First-principles data

| Crystal | Symmetry | System | Theory | Result | expt. |
|---|---|---|---|---|---|
| TeSe2 | C2, No. 5 | - | diffusion Monte Carlo on cohesion (with LDA's fixed nodes, against r2SCAN+rVV10) | DMC correction to E_coh -0.21 eV atom⁻¹ | - |
| CaMn2As2 | I4/mmm, No. 139 | - | r2SCAN+rVV10 | E_f -0.83 eV atom⁻¹ | - |
| TaMnP | Pnma, No. 62 | double counting: fixed, kelvin: 600 | PBEsol+DMFT at 600 K with a fixed double counting, paramagnetic | energy gap from paramagnetic DMFT 0.0 eV; ratio of the DMFT effective mass to the band mass 2.8; DMFT Sommerfeld coefficient Cel/T per formula unit 36.0 mJ/(mol K²); largest long-time local moment (z component, paramagnetic DMFT) 1.3 μ_B; largest single-axis instantaneous local moment from dynamical mean-field theory 2.23 μ_B | - |
| ZrGeF6 | Fm-3m, No. 225 | - | HSE06 | volume per atom 19.3 A^3/atom | - |
| Co2PdTa4Se12 | C2/m, No. 12 | - | r2SCAN+rVV10 | computed electronic band gap 0.00 eV | - |
| chlorate of potash | Pnma, No. 62 | - | PBEsol | magnetization M 0.00 μB per atom | - |
| BiSb | R3m | - | r2SCAN+D4 | mass per unit volume 8.21 g/cm^3; formation energy with respect to competing phases -9 meV per atom | BiSb (R-3m): density 8.392 g/cm³ (284.15 K, specific gravity of Bi-Sb alloy) |
| CsTlPbBr6 | F-43m, No. 216 | - | r2SCAN | mass per unit volume 5.31 g/cm^3; formation energy with respect to competing phases 86 meV per atom; cohesion energy 2.54 eV atom⁻¹ | - |
| Hf5Ir13Cu2 | P4/mmm, No. 123 | - | PBE | mass per unit volume 18.88 g/cm^3; formation energy with respect to competing phases 9 meV per atom; cohesion energy 7.42 eV atom⁻¹; density of states at the Fermi level 0.62 per eV per atom | - |
| K2LiCrF6 | P4/mmm, No. 123 | - | r2SCAN+U | mass per unit volume 3.14 g/cm^3; formation energy with respect to competing phases 108 meV per atom | - |
| VMnAs2 | P-3m1, No. 164 | - | r2SCAN+rVV10 | magnetization M 0.00 μB per atom | - |
| NaPd4P2 | Cmmm | - | r2SCAN+rVV10 | volume per atom 15.5 A^3/atom | - |